Computed values

second intermediate in the aqueous cleavage of the Si-O bond of Si(OSiH3)3-OH (a cluster model of SiO2) by HF with H3O⁺, 3 further explicit waters, etchant at 1 mol/L, its parts already together, associative path; at this point: adduct by ωB97M-V/SMD//B3LYP-D4 => WBI(Si–O_leaving) 0.42, IAO partial charge of the central Si 1.91 e, q_IAO(leaving O) -0.70 e, Si-F Wiberg bond order (new bond) 0.48
InGaZnO₄ (amorphous, quench rate = 270 K/ps), Ga atom (neighbours O at 1.91, 1.93, 2.05, 2.10 and 2.12 Å; H at 1.76 Å; nearest metal Ga at 2.99 Å; 1.76 Å from the defect) at an O vacancy holding one H (charge -1; as H on metal; the missing O was bonded to 2 In and 1 Ga; nearest metals Zn at 1.5 Å, In at 1.9 Å, Zn at 2.1 Å, Zn at 2.6 Å and Ga at 3.0 Å) by LAK on r2SCAN geometries (remark: such values missed their lab check; a learned potential made the glass; metals trap two of the electrons, and in HSE06 such forms are almost never as stable as charge +1; includes a lasting rearrangement of the glass) => NQCC C_Q for Ga-71 17.4 MHz, quadrupole asymmetry parameter η 0.53
a-InGaZnO (In:Ga:Zn = 5:1:6), O atom (bonded to 2 In and 2 Zn; 3.76 Å from the defect) at an O vacancy holding two H (charge +2; as one H on metal and a hydroxyl; the missing O was bonded to 1 In and 3 Zn; nearest metals Zn at 1.8 Å, In at 2.0 Å, Zn at 2.4 Å, Zn at 2.4 Å and In at 3.6 Å) by HSE06 on r2SCAN geometries (remark: such values missed their lab check; a learned potential made the glass; includes a lasting rearrangement of the glass) => ¹⁷O NMR quadrupolar coupling parameter C_Q -2.93 MHz
Cl replacing Al at the Σ9 (221) symmetric tilt boundary about [11̄0] in CsCl-type RuAl, solute coverage of one atom per 0.80 nm² by RPBE (remark: not checked against measurements) => ΔW_sep per solute atom (Rice-Wang), solute at the most stable site of either fracture surface, negative for embrittlement -3.97 eV
C (space group Fd-3m), recoiling C atom, bonded to 4 C, 184-atom cell at 0 K, kicked about 3° off [110], 37° from pointing at a bonded neighbour, on a line that passes 0.1 Å from the C atom 2.5 Å ahead by r2SCAN molecular dynamics => largest single-atom E_kin excluding the struck atom, following a recoil of 42.8 eV 6.5 eV, largest single-atom E_kin excluding the struck atom, following a recoil of 51.4 eV 10.7 eV, largest single-atom E_kin excluding the struck atom, following a recoil of 56.3 eV 13.3 eV, largest single-atom E_kin excluding the struck atom, following a recoil of 61.6 eV 16.0 eV
amorphous Si3N4 with 4.3 NH2 and 4.3 NH per nm², reaction Ru(tmm)(CO)3 → Ru(tmm)(CO)2* + CO (Ru(tmm)(CO)3 = tricarbonyl(trimethylenemethane)ruthenium) at a full inhibitor layer of benzotriazole (bound by benzotriazole + NH2* → C6H4N3* + NH3; 3.4 per nm²), less one molecule per cell,, 1.16 nm² cell, gas at 10 Pa by transition-state theory on HSE06-D3(BJ)//r2SCAN+rVV10 (remark: not checked against measurements; an unconfirmed saddle; its edge-sharing tetrahedra may be unusually reactive; one patch of a glass that a learned potential made; the slab has a lower form; with estimated vibrations) => log10 of the net turnover frequency in s⁻¹ at 150 °C, neglecting competing reactions -15.6, log10 of the net turnover frequency in s⁻¹ at 250 °C, neglecting competing reactions -12.7, log10 of the net turnover frequency in s⁻¹ at 350 °C, neglecting competing reactions -10.6
reaction Si(OSiH₃)₃-OH + HF + HCl (aq, Si-O cleavage, SiO₂ cluster model), associative reaction path, 1 M etchant as a preformed complex, 3 added explicit waters by r2SCAN-D4/SMD//B3LYP-D4 (remark: this method missed its lab check; the change with temperature is unreliable) => log10 of the per-bond transition state theory rate in s⁻¹ at 80 °C with 1 M preformed etchant complex 1.9
bare (0001) face of ruthenium, bis(cyclopentadienyl)ruthenium adsorbed on a full inhibitor layer of bis(dimethylamino)dimethylsilane (bound by SiMe2(NMe2)2 → SiC6H17N2* + ½ H2; 1.9 per nm²), supercell area of 1.57 nm² by optB88-vdW//r2SCAN+rVV10 (remark: not checked against measurements) => molecular adsorption energy, E(surface + molecule) − E(surface) − E(molecule) -0.88 eV
rutile tin dioxide, Rh_Sn defect, Δμi = 0 for all elements, relative to the elemental phases by HSE06 (remark: a hybrid suits this metal reservoir poorly; not checked against measurements) => formation energy ΔEf with the Fermi level at the center of the bandgap 3.16 eV, thermodynamically stable charge state at EF = E_VBM + Eg/2 0.00 e, formation energy in the +1 charge state with the Fermi level at the valence band maximum 2.19 eV, formation energy in the 0 charge state with the Fermi level at the valence band maximum 3.16 eV, formation energy in the -1 charge state with the Fermi level at the valence band maximum 5.34 eV
hydroxylated monoclinic HfO2(-111), with 2.3 terminal OH and 2.3 bridging OH per nm², Hf atom (in Cl3Hf; bonded to 3 Cl, and to 3 O of the surface) of reacted HfCl4 (split into Cl3Hf (on Hf and O) and Cl (on Hf)), coverage 0.76 per nm² by r2SCAN ΔSCF on r2SCAN+rVV10 geometries (remark: its lab check passed, but had no case like this; other products may be lower; less sure for a transition metal in a compound) => Hf 4f7/2 relative binding energy (substrate line set to zero) 0.59 eV, initial-state Hf 4f7/2 chemical shift referenced to the substrate signal 0.53 eV, relaxation contribution to the Hf 4f7/2 chemical shift with respect to the substrate peak 0.06 eV
tetragonal tungsten disilicide (WSi₂) (space group I4/mmm), In_Si defect by r2SCAN (remark: not checked against measurements; may not be converged with the cell's size) => In impurity formation energy, referenced to bulk In and bulk Si 2.34 eV
the gas-phase dissociative electron attachment e⁻ + CuCl(PMe3) → Cu(PMe3) + Cl⁻ by ωB97M-V//ωB97X-D3(BJ) (remark: not checked against measurements) => thermochemical threshold Eth(0 K) 1.61 eV
amorphous SiO₂ surface with an OH density of 4.1 nm⁻², reaction O-H* + Ru(chd)(CO)3 → O-Ru(CO)3(chd·H)* (Ru(chd)(CO)3 = tricarbonyl(1,3-cyclohexadiene)ruthenium), 1.45 nm² slab cell, gas phase at 10 Pa by transition-state theory on HSE06-D3(BJ)//r2SCAN+rVV10 (remark: r2SCAN+rVV10 missed its lab check on sticking probabilities; an approximate top, which may be no true saddle; one patch of a glass that a learned potential made; the slab has a lower form) => Arrhenius Ea of the reaction from the adsorbed state at 250 °C 0.80 eV, common logarithm of the forward reaction rate coefficient (per second, from the adsorbed state) at 250 °C 5.7, log kb (base 10, backward reaction, s⁻¹) at 250 °C 10.2, log10 of the gross forward rate per site in s⁻¹ at 250 °C, not corrected for the reverse reaction -0.2
the gas-phase dissociative ionization e⁻ + BMe2(OH) → BMe(OH)⁺ + CH3 + 2 e⁻ by PBE0-D3(BJ)//ωB97X-D3(BJ) (remark: not checked against measurements) => thermochemical threshold Eth(0 K) 10.54 eV
3C-SiC:N (F-43m, [N] = 1.5×10²¹ cm⁻³, 3.12% of Si sites), periodic array of neutral dopants, at the undoped r2SCAN lattice, a competing form, site symmetry -43m by r2SCAN (remark: not checked against measurements) => total energy relative to the favored structure with 3m site symmetry 0.41 eV, avg. NN bond length at the N atom 1.747 Å, distance of N from the ideal lattice position 0.00 Å
H₂O + In(OH)₂(AsH₂)(H₂O) → AsH₃ + In(OH)₃(H₂O) (in water), 1 mol dm⁻³ in pure water, undissociated forms, no explicit solvent by r2SCAN-D4/SMD//B3LYP-D4 (remark: checked against only a few measurements) => ΔrG(25 °C) 41.3 kJ mol⁻¹
gaseous GaMe2(NHtBu), name: (tert-butylamido)dimethylgallium by PBE0-D3(BJ)//ωB97X-D3(BJ) => vertical ionization potential 8.08 eV
thermal ALD of TiSi2 on Si-terminated C54-TiSi2(111) from Ti(CH3CH(CH3)O)4, then SiH3CH3, doses: 10 Pa for 2 s then 100 Pa for 10 s, with 5 s purges by a mean-field microkinetic model on optB88-vdW//rev-vdW-DF2 (worse than guessing on published processes) (remark: this model missed its lab check; the model has no sink for the precursor's carbon, so any that stays limits growth; saturation is unsure, as dense layers rebuild the surface; no growth of TiSi2, with solid SiC favoured; that may be false, as this functional puts deposition too far uphill) => net Si GPC at 200 °C 0.00 atoms/nm², net Ti GPC at 200 °C 0.00 atoms/nm², net Si GPC at 300 °C 0.00 atoms/nm², net Ti GPC at 300 °C 0.00 atoms/nm², net Si GPC at 400 °C 0.00 atoms/nm², net Ti GPC at 400 °C 0.00 atoms/nm²
a-InGaZnO (In:Ga:Zn = 10:1:1), O atom (bonded to 3 In and 1 Zn; 2.78 Å from the defect) at an O vacancy (charge 0; the missing O was bonded to 2 In and 1 Ga; nearest metals In at 1.7 Å, In at 1.8 Å, Ga at 2.2 Å, In at 3.6 Å and Zn at 3.8 Å) by r2SCAN (remark: such values missed their lab check; a learned potential made the glass; it may ionize in a larger cell) => ¹⁷O NMR quadrupolar coupling parameter C_Q 1.70 MHz, quadrupole asymmetry parameter η 0.46
3C-SiC (F-43m) with Bi on 0.926% of the C sites (4.5×10²⁰ cm⁻³), periodic array of neutral dopants, at the undoped r2SCAN lattice, no spin-orbit coupling by r2SCAN (remark: not checked against measurements) => Fermi velocity relative to that of the undoped band, corrected for supercell zone folding 1.01, fraction of spectral weight remaining in the unfolded band at the Fermi surface (FS) 72 %, relative Bi weight in the band's Fermi-surface states 3.1 %, band weight on replaced host atom (undoped, at FS) 0.3 %
amorphous Ga-Zn-O with Ga:Zn = 1:1, O atom (neighbours Ga at 1.84 Å (which has 4 O), Zn at 1.90 Å (3 O), Zn at 1.93 Å (4 O); 2.9 Å from the defect) at an O vacancy (charge +1; the missing O was bonded to 1 Ga and 2 Zn; nearest metals Ga at 1.6 Å, Zn at 1.9 Å, Zn at 1.9 Å, Zn at 3.4 Å and Zn at 3.5 Å) by r2SCAN (remark: not checked against measurements; a learned potential made the glass; this form is never the stable one in HSE06) => one-third of the trace of the ¹⁷O hyperfine tensor -49.4 MHz, principal ¹⁷O hyperfine coupling constant of smallest magnitude -43.3 MHz, ¹⁷O HFC tensor principal value of intermediate magnitude -43.6 MHz, principal ¹⁷O HFCC (largest in magnitude) -61.3 MHz
bare Cu(111), band of the bend of NH bonded to C and two Cu (the 3rd highest in wavenumber of 4 such; one mode per cell) at the reacting site after the step aniline → NHPh* + H* (aniline dissociates at a bond to H), 0.9 nm² cell by PBEsol (remark: not checked against measurements; the product may have lower forms) => absolute IR intensity A per cell (E-field perpendicular to the surface) 7.4 km/mol
pristine NiO(100) surface, etch step HF(g) → HF (on 1 Ni) (HF splitting its H-F bond, starting over Ni and O), cell area 1.38 nm² by HSE06-D3(BJ)//r2SCAN+rVV10 (remark: not checked against measurements; no Hubbard U) => reaction energy of the same dissociation from separated reactants to the lowest-energy product found (bonding may differ from the equation) -0.65 eV
regular Al–O bond near the a-Al₂O₃/bixbyite In₂O₃(001) interface, 0.4 Å into the amorphous Al2O3 from interface 1, total charge 0, reaction: Al-O + H2 → Al-H + H-O by r2SCAN (remark: one path at one site in one model; the bonds that change differ from those named; not checked against measurements) => energy of the reaction-path starting point relative to the neutral site and H₂ at infinite separation 1.04 eV, energy at the top of the minimum-energy path relative to the unreacted neutral site and isolated H₂ 2.28 eV, final-state energy on the reaction path, measured from the unreacted neutral site and isolated H₂ 2.15 eV